DFT results

## orthorhombic Mn$_{2}$NiCl$_{6}$ (Pnnm)
r²SCAN+U results
average volume per atom: 21.6 Å³ per atom

## MnTcI6 (P312), double counting: following, kelvin: 600
PBEsol+DMFT at 600 K results
magnetic-ion contribution to the states at the poorer edge of that gap: 25 %

## monoclinic K$_{2}$GeSi (C2/c)
DFT-HSE06 results
computed E$_{g}$: 1.71 eV

## tetragonal CsI (I4/mmm)
DFT-PBE results
total magnetic moment per atom: 0.00 μ_B/atom